Calculated properties

Compound, Symmetry, System, Theory, Remark, Result
NiWO4, P2/c, -, r2SCAN+U, -, density 7.91 g/cm³; energy above competing phases -62 meV/atom
C14 Mg2Tb, -, (21-30) slab, r2SCAN, -, work function 3.43 eV
cadmium metagermanate ilmenite, R-3, -, the RPA on formation and cohesion (on r2SCAN's orbitals), -, formation energy by the RPA -1.67 eV per atom; cohesive energy by the RPA 4.12 eV per atom
aluminum tantalate, C2/m, -, G0W0 with the Bethe-Salpeter equation (from r2SCAN), "estimated for the indirect exciton, with the direct one at 5.70 eV", calculated optical gap by G0W0 and the Bethe-Salpeter equation 5.39 eV
V5Cr, Cmmm, -, r2SCAN, -, largest atomic moment 1.15 μB; magnetisation 0.18 T; size of the spin polarisation at Fermi level 3 %; lead of parallel spins over the best other order -14 meV per magnetic atom
Fe-Co-Ga compound Fe3CoGa, Cm, -, r2SCAN, -, shear modulus 79 GPa; Young's modulus 203 GPa
2H-lead iodide, -, -, r2SCAN+rVV10, -, net moment 0.00 μB/atom
zinc-blende GeSi, -, -, r2SCAN+rVV10, -, density 3.95 g/cm³; energy above competing phases 13 meV/atom; cohesive energy 4.43 eV/atom